Simulation summary

| crystal | space group | theory | result |
|---|---|---|---|
| InMgPdTi | P4mm | r2SCAN | Ti–Pd nearest-neighbor distance 2.72 angstrom; Mg–Pd nearest-neighbor distance 2.74 angstrom; Ti–In nearest-neighbor distance 3.02 angstrom |
| C10H11BrO3 | Cc | r²SCAN+rVV10 | C–H nearest-neighbor distance 1.08 angstrom; C–O nearest-neighbor distance 1.36 angstrom; C–Br nearest-neighbor distance 1.96 angstrom |
| BiSbSc2Ti2 | I4mm | r2SCAN | Ti–Sb nearest-neighbor distance 2.91 angstrom; Sc–Sb nearest-neighbor distance 2.96 angstrom; Sc–Bi nearest-neighbor distance 2.98 angstrom |
| SiSn2Zr6 | P-62m | r2SCAN | Zr–Si nearest-neighbor distance 2.69 angstrom; Zr–Sn nearest-neighbor distance 2.96 angstrom |
| In2Ir2Sr3 | Pbcm | r2SCAN | Ir–In nearest-neighbor distance 2.70 angstrom; Sr–Ir nearest-neighbor distance 3.08 angstrom; Sr–In nearest-neighbor distance 3.19 angstrom |
| Y2IrPd3Ga4 | P-4m2 | r2SCAN | Pd–Ga nearest-neighbor distance 2.44 angstrom; Ir–Ga nearest-neighbor distance 2.49 angstrom; Y–Ga nearest-neighbor distance 3.18 angstrom |
| Ge2PtTi2 | C2/m | r2SCAN | Pt–Ge nearest-neighbor distance 2.42 angstrom; Ti–Ge nearest-neighbor distance 2.62 angstrom |
| Ca4RhSb | C2/c | r2SCAN | Ca–Rh nearest-neighbor distance 2.88 angstrom; Ca–Sb nearest-neighbor distance 3.26 angstrom |
| Ba2CrO5 | I4mm | r2SCAN | Cr–O nearest-neighbor distance 1.63 angstrom; Ba–O nearest-neighbor distance 2.69 angstrom |
| Al3CrRu4 | P4/mmm | r2SCAN | Ru–Al nearest-neighbor distance 2.55 angstrom; Cr–Ru nearest-neighbor distance 2.57 angstrom |
| BeBr4CsTl | P21/m | r²SCAN+rVV10 | Be–Br nearest-neighbor distance 2.18 angstrom; Tl–Br nearest-neighbor distance 3.27 angstrom; Cs–Br nearest-neighbor distance 3.58 angstrom |
| Au3NiZn6 | P21/m | r2SCAN | Ni–Zn nearest-neighbor distance 2.50 angstrom; nearest-neighbour Zn–Zn distance 2.54 angstrom; Au–Zn nearest-neighbor distance 2.62 angstrom |